Q: What does r²SCAN give for tetragonal Hg1 Zr5 [P4/mmm]?
A: The density of electronic states g(E) within roughly 0.2 eV on either side of the Fermi level is 1.124 states/eV per atom.

Q: What does HSE06 give for hexagonal Ga2 Pd1 Pt1 Ti2 [P-6m2] (under 8 GPa)?
A: The density of electronic states g(E) within roughly 0.2 eV on either side of the Fermi level is 0.392 states/eV per atom.

Task: estimate the vdW-DF-C09 result for PtCoGeSi [Pmn21].
Answer: density of electronic states g(E) within roughly 0.2 eV on either side of the Fermi level 0.237 states/eV per atom

Q: What does r²SCAN give for orthorhombic Ge1 Si1 Ti1 [Cmmm]?
A: The density of electronic states g(E) within roughly 0.2 eV on either side of the Fermi level is 0.800 states/eV per atom, the Drude plasma energy ħω_p averaged over directions is 5.462 eV and the ρ_0λ averaged over transport directions is 8.767 10⁻¹⁶ Ω m².

Q: What does r²SCAN+D3(BJ) give for tetragonal S2 V3 [I4/mmm] (under 3 GPa)?
A: The density of electronic states g(E) within roughly 0.2 eV on either side of the Fermi level is 0.641 states/eV per atom.

Q: What does r²SCAN+SOC give for TaRu5 [P4/mmm] (on the lattice of TaCu5)?
A: The density of electronic states g(E) within roughly 0.2 eV on either side of the Fermi level is 1.012 states/eV per atom.

Task: estimate the rev-vdW-DF2 result for WTiC2 [R-3m].
Answer: density of electronic states g(E) within roughly 0.2 eV on either side of the Fermi level 0.320 states/eV per atom and average band velocity magnitude at E_F 5.934 10⁵ m/s

Task: estimate the PBEsol result for rhombohedral Ag1 Ga1 Se2 [R-3m].
Answer: density of electronic states g(E) within roughly 0.2 eV on either side of the Fermi level 0.356 states/eV per atom and average band velocity magnitude at E_F 5.229 10⁵ m/s

Task: estimate the PBEsol result for tetragonal Cu3 Ni1 Sc4 [P4/mmm].
Answer: density of electronic states g(E) within roughly 0.2 eV on either side of the Fermi level 0.739 states/eV per atom, G_H 40.88 GPa, VRH-averaged elastic modulus E 108.3 GPa, elastic stiffness constant C11 146.1 GPa, elastic stiffness constant C12 81.31 GPa and elastic stiffness constant C13 83.01 GPa

Q: What does SCC-DFTB (tight binding) give for 2H-Ag (sheared by +4.5% between the [0001] and [11-20] axes)?
A: The density of electronic states g(E) within roughly 0.2 eV on either side of the Fermi level is 0.345 states/eV per atom, the average band velocity magnitude at E_F is 11.30 10⁵ m/s, the strain energy is 1.197 meV/atom and the shear stress τ is 0.592 GPa.

Task: estimate the SCAN result for trigonal Pt1 S3 Te1 Zr1 [P3m1].
Answer: density of electronic states g(E) within roughly 0.2 eV on either side of the Fermi level 0.166 states/eV per atom

Task: estimate the PBEsol result for cubic Cu1 Ga1 Hf2 [Fm-3m].
Answer: density of electronic states g(E) within roughly 0.2 eV on either side of the Fermi level 0.316 states/eV per atom, Drude plasma energy ħω_p averaged over directions 2.315 eV and ρ_0λ averaged over transport directions 34.45 10⁻¹⁶ Ω m²

Task: estimate the PBEsol result for tetragonal Cu1 Pt3 [P4/mmm] (remark: doubtful).
Answer: density of electronic states g(E) within roughly 0.2 eV on either side of the Fermi level 1.379 states/eV per atom and average band velocity magnitude at E_F 3.443 10⁵ m/s

Task: estimate the PBEsol result for tetragonal N1 Ni1 Si1 Y1 [P4/nmm] (cell parameters taken from LaNiSiN).
Answer: density of electronic states g(E) within roughly 0.2 eV on either side of the Fermi level 0.436 states/eV per atom

Task: estimate the rVV10 result for HfZrSe2Te2 [P-3m1].
Answer: density of electronic states g(E) within roughly 0.2 eV on either side of the Fermi level 0.267 states/eV per atom, G_H 20.37 GPa, VRH-averaged elastic modulus E 50.21 GPa, elastic stiffness constant C11 82.70 GPa, elastic stiffness constant C12 16.64 GPa and elastic stiffness constant C13 12.73 GPa

Task: estimate the r²SCAN-L result for BaCa2Ag [P4/mmm].
Answer: density of electronic states g(E) within roughly 0.2 eV on either side of the Fermi level 1.099 states/eV per atom and average band velocity magnitude at E_F 2.995 10⁵ m/s